Simulation summary

Calculations on a complex of interstitial H and an Al substitutional on Hf in hafnium zirconate in Pc, monoclinic (polar orthorhombic phase, Hf and Zr in alternate (001) planes, charge +1, spin 1/2, about C1 symmetry, nucleus: Zr with 7 O at 2.04 to 2.29 Å, 2.28 Å from the atom with the most spin) with DD-PBE0 on HSE06 geometries (remark: a lower, rearranged state exists; the isotropic part is numerically unsure by about 3 MHz; the isotropic part lacks core polarization) yield a ⁹¹Zr isotropic hyperfine coupling constant of 8.43 MHz.

Calculations on barium-doped Hf₀.₅Zr₀.₅O₂ in the polar Pca2_1 phase, Ba on 3.12% of cation sites with compensating V_O on 1.56% of O sites ((111) film, -1% biaxial strain, one Zr₁₆Hf₁₅BaO₆₃ SQS, lowest-barrier unconstrained switching path found, 32 f.u.) with HSE06 on r2SCAN+rVV10 geometries (remark: not checked against measurements) yield a ΔEsw (switching barrier) of 37.7 meV per formula unit.

Calculations on an O atom (bonded to 4 In; 2.50 Å from the defect) at an O vacancy with one H 2.6 Å away (charge -1; as H on metal; the missing O was bonded to 3 In; the metals nearest to the vacant site are In at 1.7 Å, In at 1.8 Å, In at 2.3 Å, In at 3.1 Å and Ga at 3.4 Å) in amorphous In-Ga-Zn oxide (In:Ga:Zn = 2:1:1) with DFT-r2SCAN (remark: not checked against measurements; a learned potential made the glass; it may ionize in a larger cell; metals trap two of the electrons, and in HSE06 such forms are almost never as stable as charge +1; without the cell's charged background, about 0.2 eV higher per unit of positive charge; with the core hole its sign may differ) yield an O 1s binding energy shift in the initial-state approximation, relative to the O mean in the pristine film of -0.13 eV and an initial-state contribution to the O 1s binding energy shift, referenced to the same atom with no defect present of -0.43 eV.

Calculations on an added Pd atom in a-Mo₂C (starting positions at the largest voids, after relaxation, mean over sites) with RPBE on r2SCAN geometries (remark: not checked against measurements; a learned potential made the glass) yield a heat of solution relative to bulk Pd of 1.47 eV.